First-principles data

zinc-blende InP (F-43m), P on In's site next to Se on P's site, charge +1, C3v symmetry, local vibrational mode: the highest of 5, 2-fold degenerate by RPBE at r2SCAN's lattice -> harmonic vibrational frequency (64-site supercell, single k-point) 387 cm⁻¹
a-InGaZnO4 surface at a coverage of 6.9 OH/nm², band of the wag of SiH2 bonded to N and O (one mode per cell) at the reacting site before the step O-H* + O-SiH2(NHtBu)* → (O)2SiH2* + tBuNH2 (earlier: SiH2(NHtBu)2 binds at O-H and loses NHtBu as tBuNH2), 1.2 nm² cell by r2SCAN+rVV10 (remark: such values missed their lab check in r2SCAN+rVV10; one small patch, and a learned potential made the glass) -> harmonic wavenumber 916 cm⁻¹
c-boron arsenide, interstitial H atom (H_i), charge -1, C3v symmetry, local vibrational mode: the 2nd highest of 4, a bend or wag of H across its bond to B, 2-fold degenerate by PBEsol at r2SCAN's lattice -> harmonic vibrational frequency (64-site supercell, single k-point) 1157 cm⁻¹
zinc-blende ZnSe (F-43m), Cl-N pair (Cl_Se–N_Se), charge 0, Cs symmetry, local vibrational mode: the 2nd highest of 4 by RPBE at r2SCAN's lattice -> harmonic vibrational frequency (64-site supercell, single k-point) 540 cm⁻¹